Computed values

When LaCo2SiN (Cmcm) is calculated with DFT-PBEsol, the Poisson's ratio (Hill average) is 0.290, the longitudinal speed of sound in a polycrystal is 6.194 km/s, the transverse speed of sound in a polycrystal is 3.371 km/s and the elastic Debye temperature is 469.7 K.

When MgPdNiIn (F-43m) is calculated with DFT-PBEsol, the Poisson's ratio (Hill average) is 0.376.

We ran DFT-PBEsol on RuPdSb (F-43m) and found that its Poisson's ratio (Hill average) is 0.364, its longitudinal speed of sound in a polycrystal is 4.822 km/s, its transverse speed of sound in a polycrystal is 2.227 km/s and its elastic Debye temperature is 284.1 K.

When LaAg4Sn (F-43m) is calculated with DFT-PBEsol, the Poisson's ratio (Hill average) is 0.438.

We ran DFT-PBEsol on AgInSeSO8 (Cm) (remark: doubtful: two programs disagree under PBEsol) and found that its Poisson's ratio (Hill average) is 0.302.

We ran DFT-PBEsol on Ca4Ru4BC3 (I4mm) (remark: doubtful) and found that its Poisson's ratio (Hill average) is 0.216.

When Ta3V3SiGe2 (P-62m) is calculated with DFT-PBEsol, the Poisson's ratio (Hill average) is 0.306, the longitudinal speed of sound in a polycrystal is 5.440 km/s, the transverse speed of sound in a polycrystal is 2.874 km/s and the elastic Debye temperature is 390.2 K.

We ran DFT (r2SCAN) on Rh6NiPt (Cmmm) and found that its Poisson's ratio (Hill average) is 0.277, its longitudinal speed of sound in a polycrystal is 5.836 km/s, its transverse speed of sound in a polycrystal is 3.242 km/s and its elastic Debye temperature is 450.0 K.

We ran EAM (force field) on ZrTaNi4 (F-43m) and found that its Poisson's ratio (Hill average) is 0.311, its longitudinal speed of sound in a polycrystal is 4.792 km/s, its transverse speed of sound in a polycrystal is 2.507 km/s and its elastic Debye temperature is 355.0 K.

We ran DFT (r2SCAN) on VCrGe2O8 (Imm2) and found that its Poisson's ratio (Hill average) is 0.285, its longitudinal speed of sound in a polycrystal is 8.712 km/s, its transverse speed of sound in a polycrystal is 4.777 km/s and its elastic Debye temperature is 749.1 K.

We ran DFT-PBEsol on Fr3Bi (I4/mmm) and found that its Poisson's ratio (Hill average) is 0.315.

We ran HSE03 on Ti3Pt (Pm-3n) and found that its Poisson's ratio (Hill average) is 0.366, its longitudinal speed of sound in a polycrystal is 5.210 km/s, its transverse speed of sound in a polycrystal is 2.396 km/s and its elastic Debye temperature is 320.6 K.

When Cr2Fe (Fmmm) is calculated with DFT-PBEsol, the Poisson's ratio (Hill average) is 0.298, the longitudinal speed of sound in a polycrystal is 7.235 km/s, the transverse speed of sound in a polycrystal is 3.882 km/s and the elastic Debye temperature is 580.7 K.

We ran DFT (r2SCAN) on PdPt3Te8 (R-3) and found that its Poisson's ratio (Hill average) is 0.353, its longitudinal speed of sound in a polycrystal is 3.719 km/s, its transverse speed of sound in a polycrystal is 1.771 km/s and its elastic Debye temperature is 204.1 K.

When Ti3Ga2N (P4_132) is calculated with DFT-PBEsol, the Poisson's ratio (Hill average) is 0.238, the longitudinal speed of sound in a polycrystal is 7.088 km/s, the transverse speed of sound in a polycrystal is 4.154 km/s and the elastic Debye temperature is 582.8 K.

We ran PET-OMat-S (machine-learned potential) on Sc5AgSe8 (F-43m) and found that its Poisson's ratio (Hill average) is 0.385, its longitudinal speed of sound in a polycrystal is 4.174 km/s, its transverse speed of sound in a polycrystal is 1.808 km/s and its elastic Debye temperature is 205.9 K.